Crystal  Symmetry  Theory  Remark  Magnetic moment per atom [μB/atom]
Sc4TiC4  C2/m, #12  DFT-r2SCAN  the magnetic order is undecided  0.04
TaVWRe  F-43m, #216  DFT-r2SCAN  -  0.00